{"formula": "[In(C9H6NO)(H2O)4]2+ in water", "case": "octahedral, singlet, ligand bound by 1 phenolic O and 1 ring N; ligand, in any protonation state: 8-hydroxyquinolinate", "xc": "B3LYP-D4/C-PCM with no outer waters", "remark": "a structure keeps a stray imaginary mode", "bond length from In to the ligand's phenolic O [Å]": 2.119, "bond length from In to the ligand's ring N [Å]": 2.206, "shortest bond length from In to water [Å]": 2.217, "longest bond length from In to water [Å]": 2.251}